## MnFe2Co3 in P4/mmm, +1.2% biaxial strain in the (110) plane
DFT (PBEsol) results
density of states within about 0.2 eV of the Fermi level: 0.499 states/eV per atom
spin polarisation near the Fermi level: 23.85 %
largest spin moment on one atom: 3.049 μB
energy relative to the unstrained cell: 3.982 meV/atom
mean in-plane stress, positive in tension: 4.827 GPa

## ZnHf2In3 intermetallic in P2/m, #10
HSE06 hybrid DFT results
volume: 20.6 Å³ per atom

## LiZrCu4 intermetallic in F-43m, #216
PET-OMat-S (machine-learned potential) results
bulk modulus: 107 GPa

## MnFeNiGa in F-43m
DFT-LDA results
density of states within about 0.2 eV of the Fermi level: 0.743 states/eV per atom
mean Fermi velocity: 1.452 10⁵ m/s
spin polarisation near the Fermi level: 76.81 %
largest spin moment on one atom: 2.666 μB

## InGaAsBi in P3m1, #156
DFT (PBEsol) results
bulk modulus: 48 GPa

## AgLiIn2Se4 (silver lithium indium selenide) in I-4, #82
PET-OMat-S (machine-learned potential) results
energy of formation: -0.66 eV per atom

## YHfNO2 in I212121
MACE-MPA-0 (machine-learned potential) results
remark: without LO-TO splitting
top optical phonon: 810 cm⁻¹

## GeSi7 in I-42m, #121, +1% biaxial strain in the (001) plane
DFT-LDA results
volume: 20.3 Å³ per atom

## Tl2CdSnTe4 (thallium cadmium tin telluride) in I-42m, #121
PET-OMat-S (machine-learned potential) results
energy of formation: -0.22 eV per atom

## VOs intermetallic in Pm-3m, #221
PBEsol+DMFT results
largest lasting moment of a d shell in the paramagnet: 0.294 μB
largest instantaneous moment of a d shell: 1.808 μB
mass enhancement of the quasiparticles: 1.256

## LaCoAl5 intermetallic in P4/mmm, #123
DFT (PBEsol) results
density of states within about 0.2 eV of the Fermi level: 0.278 states/eV per atom

## RhAsSe in P2_13, #198
DFT (PBEsol) results
computed smallest direct gap: 1.319 eV